With TPSS, we obtain for LiAg<sub>2</sub>Al (No. 123) (P4/mmm order with 67% unlike pairs) (remark: doubtful) a DOS near E<sub>F</sub> (about ±0.4 eV) of 0.238 states/eV per atom.
Calculations on NbVN<sub>2</sub> (No. 174) (-3% biaxial strain in the (0001) plane) with PBEsol yield a DOS near E<sub>F</sub> (about ±0.4 eV) of 0.145 states/eV per atom, a strain energy of 44.51 meV atom⁻¹ and an average in-plane stress (σ<sub>xx</sub> + σ<sub>yy</sub>)/2 (tensile > 0) of -26.25 GPa.
Calculations on PdNi<sub>3</sub>Ge<sub>4</sub> (No. 11) with PBE yield a DOS near E<sub>F</sub> (about ±0.4 eV) of 0.337 states/eV per atom.
With LDA, we obtain for SnSi<sub>5</sub>C<sub>4</sub>Ge<sub>2</sub> (No. 156) (+1.5% biaxial strain in the (10-10) plane, other dimensions held) a DOS near E<sub>F</sub> (about ±0.4 eV) of 0.166 states/eV per atom.
Calculations on InAu<sub>3</sub>O<sub>2</sub> (No. 51) (+2.25% uniaxial strain along [001], other dimensions held) with PBEsol yield a DOS near E<sub>F</sub> (about ±0.4 eV) of 0.201 states/eV per atom, a strain energy of 1.458 meV atom⁻¹ and a uniaxial stress σ (positive in tension) of 1.380 GPa.
Calculations on Hf<sub>2</sub>WMo<sub>3</sub>N<sub>6</sub> (No. 156) (at 2 GPa) with PBEsol yield a DOS near E<sub>F</sub> (about ±0.4 eV) of 0.349 states/eV per atom.
Calculations on CaRuO<sub>3</sub> (No. 140) with r²SCAN yield a DOS near E<sub>F</sub> (about ±0.4 eV) of 0.323 states/eV per atom, a spin polarization around the Fermi energy of -87.95 % and a maximum atom-resolved spin moment of 1.438 Bohr magnetons.
Calculations on Co<sub>2</sub>Ni<sub>3</sub>Si<sub>10</sub> (No. 139) with PBEsol yield a DOS near E<sub>F</sub> (about ±0.4 eV) of 0.181 states/eV per atom.
With LAK, we obtain for Sn<sub>3</sub>Si<sub>5</sub>C<sub>4</sub> (No. 156) a DOS near E<sub>F</sub> (about ±0.4 eV) of 0.168 states/eV per atom.
With PBE, we obtain for BaSrFe<sub>4</sub>Se<sub>6</sub> (No. 38) (spins ferromagnetic) a DOS near E<sub>F</sub> (about ±0.4 eV) of 0.624 states/eV per atom, a spin polarization around the Fermi energy of 5.70 % and a maximum atom-resolved spin moment of 2.928 Bohr magnetons.
Calculations on Na<sub>2</sub>Nb<sub>3</sub>S<sub>6</sub> (No. 155) (+2% uniaxial strain along [0001]) with PBE (remark: doubtful) yield a DOS near E<sub>F</sub> (about ±0.4 eV) of 0.302 states/eV per atom.
With PBE+D3(BJ), we obtain for MoReSn<sub>2</sub>S<sub>8</sub> (No. 156) (+3% biaxial strain in the (0001) plane, other dimensions held) a DOS near E<sub>F</sub> (about ±0.4 eV) of 0.220 states/eV per atom, a strain energy of 25.40 meV atom⁻¹ and an average in-plane stress (σ<sub>xx</sub> + σ<sub>yy</sub>)/2 (tensile > 0) of 6.550 GPa.